| Formula | Symmetry | System | Functional | Remark | Result |
|---|---|---|---|---|---|
| rhombohedral Ga4C | R-3m | -0.5% biaxial strain in the (0001) plane | r2SCAN | - | near-Fermi-level density of states (DOS, window half-width ≈ 0.4 eV) 0.198 states/eV per atom; strain energy per atom 0.397 meV atom⁻¹; average of the two in-plane principal stresses (tension taken as positive) -0.678 GPa |
| tetragonal WMoRuO9 | P4mm | -1% biaxial strain in the (110) plane | PBE | doubtful | near-Fermi-level density of states (DOS, window half-width ≈ 0.4 eV) 0.295 states/eV per atom |
| trigonal AgPd6AuSn4 | P-3m1 | at 6 GPa | LDA | doubtful | near-Fermi-level density of states (DOS, window half-width ≈ 0.4 eV) 0.362 states/eV per atom |
| cubic Cu3Si4O12 | Im-3 | - | r2SCAN+rVV10 | - | near-Fermi-level density of states (DOS, window half-width ≈ 0.4 eV) 0.239 states/eV per atom; degree of spin polarisation around EF 84.47 %; largest atomic spin magnetic moment 0.241 μ_B |
| monoclinic Zr4GeSb7 | Pm | - | r2SCAN | - | near-Fermi-level density of states (DOS, window half-width ≈ 0.4 eV) 0.267 states/eV per atom |
| orthorhombic Ba2YCo4O8 | Cmmm | - | PBE | - | near-Fermi-level density of states (DOS, window half-width ≈ 0.4 eV) 0.683 states/eV per atom; degree of spin polarisation around EF -69.37 %; largest atomic spin magnetic moment 1.943 μ_B |
| trigonal W2Ta2Se3Te5 | P3m1 | - | LDA | doubtful | near-Fermi-level density of states (DOS, window half-width ≈ 0.4 eV) 0.439 states/eV per atom |
| MgZn | P63/mmc | +1% biaxial strain in the (0001) plane | LDA | - | near-Fermi-level density of states (DOS, window half-width ≈ 0.4 eV) 0.310 states/eV per atom |
| body-centered tetragonal indium | - | - | revPBE | doubtful: the k-mesh, or the interpolation on it, may be too coarse | near-Fermi-level density of states (DOS, window half-width ≈ 0.4 eV) 0.523 states/eV per atom |
| trigonal Sc2Bi2AsCl | P3m1 | - | PBE+D3(BJ) | - | near-Fermi-level density of states (DOS, window half-width ≈ 0.4 eV) 0.733 states/eV per atom |
| monoclinic MoV3O8 | C2/m | - | TPSS | - | near-Fermi-level density of states (DOS, window half-width ≈ 0.4 eV) 0.503 states/eV per atom; degree of spin polarisation around EF 75.22 %; largest atomic spin magnetic moment 1.402 μ_B |
| trigonal WRe3S4Te4 | P3m1 | - | PBE | - | near-Fermi-level density of states (DOS, window half-width ≈ 0.4 eV) 0.581 states/eV per atom |